Computed values

r2SCAN+rVV10 predicts that HoMg (110) grown on AlN (11-20) (remark: this method failed a lab check: work of separation) has a work of separation of 2.05 J/m². r2SCAN+rVV10 gives TiO2 (100) [P42/mnm] grown on ZrCoBi (110) a work of separation of 1.62 J/m², a shortest distance across of 1.90 Å and an interface dipole of 1.25 eV. r2SCAN+rVV10 gives the Ta (110)/Pd-terminated delafossite-structured PdCoO2 (0001) interface (remark: this method failed its lab check) a work of separation of 6.33 J/m², a work of adhesion (at most twice the metal's surface energy) of 5.72 J/m² and a contact angle of 0 degrees. Measurements on Fe on C (graphite) find a work of adhesion of 3.62 J/m² (1823 K, liquid metal, carbon-free melt, non-equilibrium contact). r2SCAN+rVV10 gives Fe(110) on C(001) (diamond structure) (remark: this method failed its lab check) a work of separation of 4.11 J/m², a work of adhesion (at most twice the metal's surface energy) of 4.11 J/m² and a contact angle of 63 degrees.